formula  symmetry  system  functional  result
V2CSn  R-3m  -  optB86b-vdW  electronic DOS in a window of about ±0.2 eV centered on the Fermi energy 1.019 states/eV per atom; mean magnitude of the group velocity on the Fermi surface 3.002 10⁵ m/s
Zr3HfC2N2  Pmmm  -  rev-vdW-DF2  electronic DOS in a window of about ±0.2 eV centered on the Fermi energy 0.243 states/eV per atom
AgAuLiLa  R3m  same cell size and shape as LaPdAuAg  HSE06  electronic DOS in a window of about ±0.2 eV centered on the Fermi energy 0.776 states/eV per atom; mean magnitude of the group velocity on the Fermi surface 3.089 10⁵ m/s
Ru2YP2  I4/mmm  -  LDA  electronic DOS in a window of about ±0.2 eV centered on the Fermi energy 0.390 states/eV per atom
SiGe  R3  -  BLYP  electronic DOS in a window of about ±0.2 eV centered on the Fermi energy 0.119 states/eV per atom
Sn2Ni  Fm-3m  -  r2SCAN-L  electronic DOS in a window of about ±0.2 eV centered on the Fermi energy 0.394 states/eV per atom
L12 Ir3Ti  -  under 20 GPa pressure  vdW-DF2  electronic DOS in a window of about ±0.2 eV centered on the Fermi energy 0.730 states/eV per atom; mean magnitude of the group velocity on the Fermi surface 4.717 10⁵ m/s
Ga4PAsSb2  R3m  under 3 GPa pressure  optB88-vdW  electronic DOS in a window of about ±0.2 eV centered on the Fermi energy 0.033 states/eV per atom
CrGe  P213  under biaxial strain of +1% in the (001) plane  HISS  electronic DOS in a window of about ±0.2 eV centered on the Fermi energy 0.378 states/eV per atom; spin polarization near EF -6.51 %; largest atomic spin magnetic moment 3.919 μB
CdSb2  P-3m1  -  MS2  electronic DOS in a window of about ±0.2 eV centered on the Fermi energy 0.408 states/eV per atom; mean magnitude of the group velocity on the Fermi surface 9.040 10⁵ m/s
NiPdMg2  P4/mmm  -  r²SCAN  electronic DOS in a window of about ±0.2 eV centered on the Fermi energy 0.348 states/eV per atom; ħω_p (directional average) 6.120 eV; unscreened plasma energy in the basal plane 5.392 eV; ωp ∥ c 7.362 eV; direction-averaged ρλ 12.31 10⁻¹⁶ Ω m²; product of resistivity and electron mean free path in the ab plane 16.16 10⁻¹⁶ Ω m²
NdIr2  Fd-3m  -  HSE06  electronic DOS in a window of about ±0.2 eV centered on the Fermi energy 1.002 states/eV per atom; spin polarization near EF 70.52 %; largest atomic spin magnetic moment 3.469 μB
Mg2Pd3Sn  P-3m1  -  LDA (VWN)  electronic DOS in a window of about ±0.2 eV centered on the Fermi energy 0.353 states/eV per atom
WNi6In  P4/mmm  -  GGA-PBEsol  electronic DOS in a window of about ±0.2 eV centered on the Fermi energy 0.834 states/eV per atom; Hill-averaged shear modulus GH 91.47 GPa; Hill Young's modulus EH 240.2 GPa; elastic tensor component C11 306.8 GPa; elastic tensor component C12 171.3 GPa; elastic tensor component C13 170.2 GPa
Fr2AuCl5  P4/mmm  on the lattice of Fr2CuCl5  GGA-PBEsol  electronic DOS in a window of about ±0.2 eV centered on the Fermi energy 0.462 states/eV per atom
ZrCuIn  P63mc  on the lattice of ZrAuIn  r²SCAN  electronic DOS in a window of about ±0.2 eV centered on the Fermi energy 0.285 states/eV per atom